Calculated properties

According to r2SCAN-D4//ωB97X-D3(BJ), the gas-phase ion-pair formation e⁻ + PhCN → Ph⁺ + CN⁻ + e⁻ (parent molecule: benzonitrile) (remark: not checked against measurements) has a thermodynamic threshold (T = 0 K) of 10.05 eV.
According to B2GP-PLYP-D3(BJ)//ωB97X-D3(BJ), the gas-phase dissociative ionization e⁻ + InCl2(Me-amd) → InCl(Me-amd) + Cl⁺ + 2 e⁻ (Me-amd: N,N'-dimethylacetamidinato) (remark: not checked against measurements) has a thermodynamic threshold (T = 0 K) of 16.91 eV.
According to r2SCAN-D4//ωB97X-D3(BJ), the gas-phase ion-pair formation e⁻ + acnac → CH3CCHC(O)CH3⁻ + NMe⁺ (rearranged) + e⁻ (parent molecule: the neutral radical of the 4-methylamino-3-penten-2-onato ligand) (remark: not checked against measurements) has a thermodynamic threshold (T = 0 K) of 10.23 eV.
According to ωB97M-V//ωB97X-D3(BJ), the gas-phase ion-pair formation e⁻ + AlH(OiPr) → Al(OiPr)⁺ + H⁻ + e⁻ (remark: not checked against measurements) has a thermodynamic threshold (T = 0 K) of 9.19 eV.